{"compound": "low-density amorphous InGaZnO4 (5.24 g/cm³)", "system": "O atom (bonded to 1 In, 1 Ga and 1 Zn; 3.83 Å from the defect) at an O vacancy holding two H (charge +2; as one H on metal and a hydroxyl; the missing O was bonded to 2 In and 2 Zn; nearest metals In at 2.0 Å, In at 2.2 Å, Zn at 2.2 Å, Zn at 2.3 Å and Ga at 3.4 Å)", "method": "HSE06 on r2SCAN geometries", "remark": "such values missed their lab check; a learned potential made the glass", "NQCC C_Q for ¹⁷O [MHz]": 6.42}